Within r2SCAN+rVV10, AlMe2(OiPr) adsorbed on Ge(100)-(2×1), with one Cl on each dimer atom (molecularly adsorbed at 0.78 per nm²) (remark: at best metastable, as a reacted form is lower in r2SCAN+rVV10) is found to have a shortest nonbonded distance from adsorbate Al to surface Cl of 2.93 Å.